## monoclinic HfO2 (P21/c), interstitial F, net spin 2 μB at charge +1 and 1 μB at charge 0, in a metastable form at charge 0
HISS results
remark: the same atoms are lower as another defect; from an extrapolated curve; such values missed their lab check
Franck–Condon energy EFC in final charge state +1, from the ground-state geometry of initial charge state 0: 1.56 eV
HR factor, q = +1, starting at the q = 0 geometry: 48